With r²SCAN, for the best-conducting or the mean polarisation, we obtain for K5As4 (space group C2/m) a photon energy at which transitions between bands give an ε2 of 1 for the best-conducting or the mean polarisation of 0.71 eV and an energy of the lowest plasmon for the best-conducting or the mean polarisation of 1.04 eV.
With r²SCAN, for the best-conducting or the mean polarisation, we obtain for Hf₂Te₃I (space group P3m1) a photon energy at which transitions between bands give an ε2 of 1 for the best-conducting or the mean polarisation of 0.42 eV and an energy of the lowest plasmon for the best-conducting or the mean polarisation of 18.18 eV.
Calculations on LiAlSn (space group P6₃mc) with r²SCAN, for the best-conducting or the mean polarisation yield a photon energy at which transitions between bands give an ε2 of 1 for the best-conducting or the mean polarisation of 0.82 eV.
Calculations on KLi₂Ni₂N₂ (space group Cmmm) with r²SCAN+rVV10, for the best-conducting or the mean polarisation yield a photon energy at which transitions between bands give an ε2 of 1 for the best-conducting or the mean polarisation of 1.17 eV and an energy of the lowest plasmon for the best-conducting or the mean polarisation of 4.20 eV.
With r²SCAN+rVV10, for the best-conducting or the mean polarisation, we obtain for YBF (space group R3̄m) a photon energy at which transitions between bands give an ε2 of 1 for the best-conducting or the mean polarisation of 0.89 eV and an energy of the lowest plasmon for the best-conducting or the mean polarisation of 0.63 eV.
Calculations on Li₂Sb (space group P6̄2m) (wavelength: 555, thickness: 10) with PBEsol, for the best-conducting or the mean polarisation yield a photon energy at which transitions between bands give an ε2 of 1 for the best-conducting or the mean polarisation of 0.91 eV.
Calculations on LiHfS₂ (space group P3̄m1) with r²SCAN+rVV10, for the best-conducting or the mean polarisation yield a photon energy at which transitions between bands give an ε2 of 1 for the best-conducting or the mean polarisation of 2.67 eV and an energy of the lowest plasmon for the best-conducting or the mean polarisation of 2.03 eV.
With r²SCAN+rVV10, for the best-conducting or the mean polarisation, we obtain for KHfS2 (space group R-3m) a photon energy at which transitions between bands give an ε2 of 1 for the best-conducting or the mean polarisation of 2.77 eV and an energy of the lowest plasmon for the best-conducting or the mean polarisation of 1.91 eV.
With r²SCAN, for the best-conducting or the mean polarisation, we obtain for CaTaN₂ (space group P6₃/mmc) a photon energy at which transitions between bands give an ε2 of 1 for the best-conducting or the mean polarisation of 0.32 eV and an energy of the lowest plasmon for the best-conducting or the mean polarisation of 1.92 eV.
Calculations on Ca2Zn6Ge3 (space group P-62m) with r²SCAN, for the best-conducting or the mean polarisation yield a photon energy at which transitions between bands give an ε2 of 1 for the best-conducting or the mean polarisation of 0.37 eV and an energy of the lowest plasmon for the best-conducting or the mean polarisation of 13.53 eV.
With r²SCAN, for the best-conducting or the mean polarisation, we obtain for ScAuSi (space group P6̄m2) a photon energy at which transitions between bands give an ε2 of 1 for the best-conducting or the mean polarisation of 0.51 eV.
With r²SCAN, for the best-conducting or the mean polarisation, we obtain for Li4AuH3 (space group R-3m) a photon energy at which transitions between bands give an ε2 of 1 for the best-conducting or the mean polarisation of 0.56 eV and an energy of the lowest plasmon for the best-conducting or the mean polarisation of 2.38 eV.
Calculations on ThPtP (space group P-6m2) with r²SCAN, for the best-conducting or the mean polarisation yield a photon energy at which transitions between bands give an ε2 of 1 for the best-conducting or the mean polarisation of 0.93 eV and an energy of the lowest plasmon for the best-conducting or the mean polarisation of 1.05 eV.
Calculations on 1H-CaAlSi (space group P-6m2) with r²SCAN+rVV10, for the best-conducting or the mean polarisation yield a photon energy at which transitions between bands give an ε2 of 1 for the best-conducting or the mean polarisation of 0.97 eV and an energy of the lowest plasmon for the best-conducting or the mean polarisation of 0.98 eV.
Calculations on Na₂CdBi (space group Fm3̄m) with r²SCAN, for the best-conducting or the mean polarisation yield a photon energy at which transitions between bands give an ε2 of 1 for the best-conducting or the mean polarisation of 0.61 eV.
Calculations on NaTh2Se4S2 (space group Immm) with r²SCAN+rVV10, for the best-conducting or the mean polarisation yield a photon energy at which transitions between bands give an ε2 of 1 for the best-conducting or the mean polarisation of 1.54 eV and an energy of the lowest plasmon for the best-conducting or the mean polarisation of 15.67 eV.
With r²SCAN, for the best-conducting or the mean polarisation, we obtain for costibite CoSbS (space group Pmn2₁) a photon energy at which transitions between bands give an ε2 of 1 for the best-conducting or the mean polarisation of 0.87 eV.
With r²SCAN+rVV10, for the best-conducting or the mean polarisation, we obtain for B1 CdTe a photon energy at which transitions between bands give an ε2 of 1 for the best-conducting or the mean polarisation of 1.84 eV and an energy of the lowest plasmon for the best-conducting or the mean polarisation of 0.90 eV.
Calculations on CaPtN (space group P6̄m2) with r²SCAN+rVV10, for the best-conducting or the mean polarisation yield a photon energy at which transitions between bands give an ε2 of 1 for the best-conducting or the mean polarisation of 4.34 eV and an energy of the lowest plasmon for the best-conducting or the mean polarisation of 4.06 eV.
With r²SCAN, for the best-conducting or the mean polarisation, we obtain for CaGaSi (space group P63/mmc) a photon energy at which transitions between bands give an ε2 of 1 for the best-conducting or the mean polarisation of 0.70 eV.
Calculations on In₇N₅ (space group P3m1) with r²SCAN+rVV10, for the best-conducting or the mean polarisation yield a photon energy at which transitions between bands give an ε2 of 1 for the best-conducting or the mean polarisation of 0.77 eV and an energy of the lowest plasmon for the best-conducting or the mean polarisation of 3.01 eV.
With r²SCAN+rVV10, for the best-conducting or the mean polarisation, we obtain for RbYI3 (space group P6322) a photon energy at which transitions between bands give an ε2 of 1 for the best-conducting or the mean polarisation of 4.81 eV and an energy of the lowest plasmon for the best-conducting or the mean polarisation of 1.61 eV.
Calculations on K₃H₂ (space group P3̄m1) with r²SCAN, for the best-conducting or the mean polarisation yield a photon energy at which transitions between bands give an ε2 of 1 for the best-conducting or the mean polarisation of 3.77 eV and an energy of the lowest plasmon for the best-conducting or the mean polarisation of 1.60 eV.
With r²SCAN+rVV10, for the best-conducting or the mean polarisation, we obtain for NaLi₃N (space group R3m) a photon energy at which transitions between bands give an ε2 of 1 for the best-conducting or the mean polarisation of 1.68 eV and an energy of the lowest plasmon for the best-conducting or the mean polarisation of 1.33 eV.
Calculations on BaSbF (space group P4/nmm) with r²SCAN+rVV10, for the best-conducting or the mean polarisation yield a photon energy at which transitions between bands give an ε2 of 1 for the best-conducting or the mean polarisation of 0.49 eV.
With r²SCAN+rVV10, for the best-conducting or the mean polarisation, we obtain for CoSbSe (space group Pmn2₁) a photon energy at which transitions between bands give an ε2 of 1 for the best-conducting or the mean polarisation of 0.68 eV.
Calculations on ZrHCl₂ (space group Cmcm) with r²SCAN, for the best-conducting or the mean polarisation yield a photon energy at which transitions between bands give an ε2 of 1 for the best-conducting or the mean polarisation of 3.19 eV and an energy of the lowest plasmon for the best-conducting or the mean polarisation of 2.28 eV.
With r²SCAN+rVV10, for the best-conducting or the mean polarisation, we obtain for KNa₂Ni₂N₂ (space group Immm) a photon energy at which transitions between bands give an ε2 of 1 for the best-conducting or the mean polarisation of 3.90 eV and an energy of the lowest plasmon for the best-conducting or the mean polarisation of 3.71 eV.
Calculations on CsY₄Se₅ (space group P6̄m2) with r²SCAN+rVV10, for the best-conducting or the mean polarisation yield a photon energy at which transitions between bands give an ε2 of 1 for the best-conducting or the mean polarisation of 0.33 eV.
With r²SCAN+rVV10, for the best-conducting or the mean polarisation, we obtain for CaYS₂ (space group R3̄m) a photon energy at which transitions between bands give an ε2 of 1 for the best-conducting or the mean polarisation of 1.00 eV and an energy of the lowest plasmon for the best-conducting or the mean polarisation of 2.23 eV.